In₂AgSbTe₂ (space group I4̄m2, no. 119) by r²SCAN+rVV10 -> magnetic moment 0.00 μB/atom
magnesium orthogermanate (Mg₂GeO₄) (space group Pnma, no. 62), temperature: 300 by Boltzmann equation in PET-MAD, on a structure that the potential relaxed and DFT didn't -> relative coherence contribution to the lattice thermal conductivity at 300 K (BTE, machine-learned potential) 5.71 %, four-phonon scattering fraction for heat-carrying phonons at 300 K (BTE, MLIP) 4.1 %, cutoff MFP giving half of the total lattice thermal conductivity at 300 K by the BTE with a machine-learned force field 35.6 nm, κL along a at 300 K (MLIP, BTE) 4.75 W/(m·K), κL along b at 300 K (BTE, MLIP) 8.87 W/(m·K), lattice contribution to the c-axis thermal conductivity at 300 K from Boltzmann transport theory with a machine learning potential (MLP) 10.47 W/(m·K)